Calculated properties

amorphous InZnO_x (In/Zn = 1/2), O atom (bonded to 1 In and 3 Zn; 3.40 Å from the defect) at an O vacancy with one H 2.6 Å away (charge -1; as H on metal; the missing O was bonded to 2 In and 1 Zn; the metals nearest to the vacant site are Zn at 1.7 Å, In at 1.7 Å, In at 1.9 Å, In at 3.2 Å and Zn at 3.7 Å) / r2SCAN meta-GGA (remark: not checked against measurements; a learned potential made the glass; metals trap two of the electrons, and in HSE06 such forms are almost never as stable as charge +1; without the cell's charged background, about 0.2 eV higher per unit of positive charge; with the core hole its sign may differ) / initial-state O 1s core-level shift (CLS) from the mean O binding energy in the defect-free film: -0.09 eV / O 1s binding energy shift in the initial-state approximation, relative to the same atom without the defect: 0.03 eV
amorphous GaZnO_x (Ga/Zn = 2/1), O atom (bonded to 2 Ga and 1 Zn; to 2 Ga and 2 Zn without the defect; 2.83 Å from the defect) at an O vacancy (charge 0; the missing O was bonded to 2 Ga and 2 Zn; nearest metals Zn at 2.1 Å, Ga at 2.2 Å, Ga at 2.2 Å, Zn at 2.3 Å and Ga at 3.5 Å) / r2SCAN meta-GGA (remark: not checked against measurements; a learned potential made the glass; with the core hole its sign may differ) / initial-state O 1s core-level shift (CLS) from the mean O binding energy in the defect-free film: 0.17 eV / O 1s binding energy shift in the initial-state approximation, relative to the same atom without the defect: 0.21 eV
amorphous GaZnO_x (Ga/Zn = 1/1), O atom (bonded to 3 Ga; 2.49 Å from the defect) at an O vacancy with one H 2.4 Å away (charge -1; as H on metal; the missing O was bonded to 1 Ga and 2 Zn; the metals nearest to the vacant site are Ga at 1.4 Å, Zn at 1.6 Å, Zn at 1.7 Å, Ga at 3.3 Å and Ga at 3.4 Å) / r2SCAN meta-GGA (remark: not checked against measurements; a learned potential made the glass; metals trap two of the electrons; without the cell's charged background, about 0.2 eV higher per unit of positive charge; with the core hole its sign may differ) / initial-state O 1s core-level shift (CLS) from the mean O binding energy in the defect-free film: 0.21 eV / O 1s binding energy shift in the initial-state approximation, relative to the same atom without the defect: -0.57 eV
amorphous GaZnO_x (Ga/Zn = 5/1), O atom (bonded to 1 Ga and 2 Zn; 2.66 Å from the defect) at interstitial H (charge -1; as H on metal; nearest metals Ga at 1.6 Å, Zn at 2.2 Å, Zn at 2.8 Å, Ga at 2.9 Å and Ga at 3.0 Å) / r2SCAN meta-GGA (remark: not checked against measurements; a learned potential made the glass; usually not the lowest form at this charge; without the cell's charged background, about 0.2 eV higher per unit of positive charge; with the core hole its sign may differ) / initial-state O 1s core-level shift (CLS) from the mean O binding energy in the defect-free film: -0.41 eV / O 1s binding energy shift in the initial-state approximation, relative to the same atom without the defect: 0.04 eV
a-InGaZnO (In:Ga:Zn = 4:1:1), O atom (bonded to 3 In and 1 Zn; 2.59 Å from the defect) at interstitial H (charge -1; as H on metal; nearest metals In at 1.9 Å, In at 2.0 Å, In at 2.7 Å, In at 2.9 Å and In at 3.5 Å) / r2SCAN meta-GGA (remark: not checked against measurements; a learned potential made the glass; usually not the lowest form at this charge; without the cell's charged background, about 0.2 eV higher per unit of positive charge; with the core hole its sign may differ) / initial-state O 1s core-level shift (CLS) from the mean O binding energy in the defect-free film: -0.13 eV / O 1s binding energy shift in the initial-state approximation, relative to the same atom without the defect: -0.07 eV
amorphous InGaO_x (In/Ga = 2/1), O atom (bonded to 3 In; 3.21 Å from the defect) at an O vacancy holding one H (charge -1; as H on metal; the missing O was bonded to 2 In and 1 Ga; nearest metals In at 1.9 Å, In at 2.0 Å, Ga at 2.8 Å, In at 3.4 Å and In at 3.4 Å) / r2SCAN meta-GGA (remark: not checked against measurements; a learned potential made the glass; it may ionize in a larger cell; metals trap two of the electrons, and in HSE06 such forms are almost never as stable as charge +1; includes a lasting rearrangement of the glass; without the cell's charged background, about 0.2 eV higher per unit of positive charge; with the core hole its sign may differ) / initial-state O 1s core-level shift (CLS) from the mean O binding energy in the defect-free film: -0.56 eV / O 1s binding energy shift in the initial-state approximation, relative to the same atom without the defect: -0.29 eV
amorphous In-Ga-Zn oxide (In:Ga:Zn = 1:4:1), O atom (neighbours Ga at 1.84 Å (which has 4 O), Ga at 1.88 Å (4 O), In at 2.15 Å (6 O)), defect-free, quenched sample 8 / r2SCAN meta-GGA (remark: not checked against measurements; a learned potential made the glass) / initial-state O 1s core-level shift (CLS) from the mean O binding energy in the defect-free film: -0.23 eV
amorphous GaZnO_x (Ga/Zn = 1/5), O atom (bonded to 2 Ga and 1 Zn; 3.52 Å from the defect) at interstitial H (charge -1; as a hydroxyl; nearest metals Zn at 2.5 Å, Zn at 2.5 Å, Zn at 2.8 Å, Zn at 2.9 Å and Ga at 3.0 Å) / r2SCAN meta-GGA (remark: not checked against measurements; a learned potential made the glass; metals trap two of the electrons, and in HSE06 such forms are almost never as stable as charge +1; includes a lasting rearrangement of the glass; without the cell's charged background, about 0.2 eV higher per unit of positive charge; with the core hole its sign may differ) / initial-state O 1s core-level shift (CLS) from the mean O binding energy in the defect-free film: -0.12 eV / O 1s binding energy shift in the initial-state approximation, relative to the same atom without the defect: 0.06 eV
amorphous InGaO_x (In/Ga = 1/1), O atom (bonded to 1 In and 3 Ga; 3.16 Å from the defect) at an O vacancy (charge 0; the missing O was bonded to 3 In and 1 Ga; nearest metals Ga at 1.6 Å, In at 2.1 Å, In at 2.3 Å, In at 2.6 Å and In at 3.2 Å) / r2SCAN meta-GGA (remark: not checked against measurements; a learned potential made the glass; with the core hole its sign may differ) / initial-state O 1s core-level shift (CLS) from the mean O binding energy in the defect-free film: 0.34 eV / O 1s binding energy shift in the initial-state approximation, relative to the same atom without the defect: -0.09 eV
amorphous InZnO_x (In/Zn = 1/3), O atom (bonded to 4 Zn; 2.67 Å from the defect) at interstitial H (charge -1; as a hydroxyl; nearest metals Zn at 2.4 Å, Zn at 2.7 Å, Zn at 2.7 Å, In at 2.8 Å and In at 2.9 Å) / r2SCAN meta-GGA (remark: not checked against measurements; a learned potential made the glass; it may ionize in a larger cell; metals trap two of the electrons, and in HSE06 such forms are almost never as stable as charge +1; includes a lasting rearrangement of the glass; without the cell's charged background, about 0.2 eV higher per unit of positive charge; with the core hole its sign may differ) / initial-state O 1s core-level shift (CLS) from the mean O binding energy in the defect-free film: 0.18 eV / O 1s binding energy shift in the initial-state approximation, relative to the same atom without the defect: -0.02 eV
a-InGaZnO (In:Ga:Zn = 2:1:3), O atom (bonded to 1 Ga and 2 Zn; 3.11 Å from the defect) at an O vacancy holding one H (charge -1; as H on metal; the missing O was bonded to 2 In, 1 Ga and 1 Zn; nearest metals In at 1.8 Å, In at 2.2 Å, Ga at 2.4 Å, Zn at 2.8 Å and Zn at 3.4 Å) / r2SCAN meta-GGA (remark: not checked against measurements; a learned potential made the glass; it may ionize in a larger cell; metals trap two of the electrons, and in HSE06 such forms are almost never as stable as charge +1; includes a lasting rearrangement of the glass; without the cell's charged background, about 0.2 eV higher per unit of positive charge; with the core hole its sign may differ) / initial-state O 1s core-level shift (CLS) from the mean O binding energy in the defect-free film: 0.11 eV / O 1s binding energy shift in the initial-state approximation, relative to the same atom without the defect: -0.06 eV
amorphous InZnO_x (In/Zn = 1/5), O atom (bonded to 4 Zn; 3.33 Å from the defect) at an O vacancy (charge +2; the missing O was bonded to 1 In and 3 Zn; nearest metals Zn at 2.2 Å, In at 2.3 Å, Zn at 2.3 Å, Zn at 2.5 Å and Zn at 3.3 Å) / r2SCAN meta-GGA (remark: not checked against measurements; a learned potential made the glass; without the cell's charged background, about 0.2 eV higher per unit of positive charge; with the core hole its sign may differ) / initial-state O 1s core-level shift (CLS) from the mean O binding energy in the defect-free film: 0.16 eV / O 1s binding energy shift in the initial-state approximation, relative to the same atom without the defect: 0.14 eV
a-InGaZnO (In:Ga:Zn = 3:2:1), O atom (bonded to 1 In and 1 Ga; to 2 In and 1 Ga without the defect; 2.73 Å from the defect) at an O vacancy holding one H (charge +1; as H on metal; the missing O was bonded to 2 In and 2 Ga; nearest metals Ga at 1.8 Å, Ga at 2.1 Å, In at 2.5 Å, In at 2.6 Å and In at 3.6 Å) / r2SCAN meta-GGA (remark: not checked against measurements; a learned potential made the glass; without the cell's charged background, about 0.2 eV higher per unit of positive charge; with the core hole its sign may differ) / initial-state O 1s core-level shift (CLS) from the mean O binding energy in the defect-free film: -0.20 eV / O 1s binding energy shift in the initial-state approximation, relative to the same atom without the defect: -0.24 eV
a-InGaZnO (In:Ga:Zn = 5:1:3), O atom (bonded to 2 In and 1 Zn; 3.91 Å from the defect) at an O vacancy holding one H (charge -1; as H on metal; the missing O was bonded to 2 In and 2 Zn; nearest metals In at 1.7 Å, In at 2.0 Å, Zn at 2.3 Å, Zn at 2.9 Å and Ga at 3.6 Å) / r2SCAN meta-GGA (remark: not checked against measurements; a learned potential made the glass; it may ionize in a larger cell; metals trap two of the electrons, and in HSE06 such forms are almost never as stable as charge +1; without the cell's charged background, about 0.2 eV higher per unit of positive charge; with the core hole its sign may differ) / initial-state O 1s core-level shift (CLS) from the mean O binding energy in the defect-free film: -0.25 eV / O 1s binding energy shift in the initial-state approximation, relative to the same atom without the defect: -0.14 eV
amorphous In-Ga-Zn oxide (In:Ga:Zn = 5:1:6), O atom (bonded to 1 In and 3 Zn; 3.04 Å from the defect) at an O vacancy (charge +2; the missing O was bonded to 4 Zn; nearest metals Zn at 2.5 Å, Zn at 2.6 Å, Zn at 2.6 Å, Zn at 2.9 Å and Zn at 3.0 Å) / r2SCAN meta-GGA (remark: not checked against measurements; a learned potential made the glass; without the cell's charged background, about 0.2 eV higher per unit of positive charge; with the core hole its sign may differ) / initial-state O 1s core-level shift (CLS) from the mean O binding energy in the defect-free film: 0.18 eV / O 1s binding energy shift in the initial-state approximation, relative to the same atom without the defect: -0.04 eV
amorphous InGaZnO4 generated with a cooling rate of 3 K/ps, O atom (bonded to 2 In and 2 Zn; to 2 In and 1 Zn without the defect; 3.86 Å from the defect) at interstitial H (charge -1; as a hydroxyl; nearest metals Zn at 2.5 Å, In at 2.5 Å, Zn at 2.5 Å, In at 2.6 Å and Zn at 2.6 Å) / r2SCAN meta-GGA (remark: not checked against measurements; a learned potential made the glass; it may ionize in a larger cell; metals trap two of the electrons, and in HSE06 such forms are almost never as stable as charge +1; includes a lasting rearrangement of the glass; without the cell's charged background, about 0.2 eV higher per unit of positive charge; with the core hole its sign may differ) / initial-state O 1s core-level shift (CLS) from the mean O binding energy in the defect-free film: -0.30 eV / O 1s binding energy shift in the initial-state approximation, relative to the same atom without the defect: 0.10 eV